Simulation summary

| Formula | Space group | Method | Remark | Result |
|---|---|---|---|---|
| SrTaSO₇ | Cm | r2SCAN | the magnetic order is undecided | largest atom-resolved magnetic moment 0.50 Bohr magnetons; μ0M 0.05 T; energy of the lowest non-ferromagnetic order relative to the ferromagnetic state 0.0 meV per magnetic atom |
| NiTeO4 | P21/c | r2SCAN+U | - | largest atom-resolved magnetic moment 1.71 Bohr magnetons; μ0M 0.00 T; energy of the lowest non-ferromagnetic order relative to the ferromagnetic state -16 meV per magnetic atom |
| Y4AgGa3 | P-1 | r2SCAN | the magnetic order is undecided | largest atom-resolved magnetic moment 0.12 Bohr magnetons; μ0M 0.07 T; absolute spin polarisation at the Fermi level 36 % |
| Co₂FeRuS₅ | C2/m | r2SCAN+rVV10 | - | largest atom-resolved magnetic moment 3.31 Bohr magnetons; μ0M 0.00 T; energy of the lowest non-ferromagnetic order relative to the ferromagnetic state -74 meV per magnetic atom |
| Ti₂Pt₃Ag | P4/mmm | r2SCAN | the magnetic order is undecided | largest atom-resolved magnetic moment 0.72 Bohr magnetons; μ0M 0.00 T; absolute spin polarisation at the Fermi level 0.00 %; energy of the lowest non-ferromagnetic order relative to the ferromagnetic state -6 meV per magnetic atom |
| TiMn₂C₂ | R3̄m | r2SCAN | - | largest atom-resolved magnetic moment 2.18 Bohr magnetons; μ0M 1.00 T; absolute spin polarisation at the Fermi level 25 %; energy of the lowest non-ferromagnetic order relative to the ferromagnetic state 37.8 meV per magnetic atom |
| ThTcCo | Imma | r2SCAN | - | largest atom-resolved magnetic moment 1.48 Bohr magnetons; μ0M 0.00 T; absolute spin polarisation at the Fermi level 0.00 %; energy of the lowest non-ferromagnetic order relative to the ferromagnetic state -41 meV per magnetic atom |
| NdCoSb2 | P4/nmm | r2SCAN | 4f moments left out | largest atom-resolved magnetic moment 1.39 Bohr magnetons; μ0M 0.00 T; absolute spin polarisation at the Fermi level 0.00 %; energy of the lowest non-ferromagnetic order relative to the ferromagnetic state -15 meV per magnetic atom |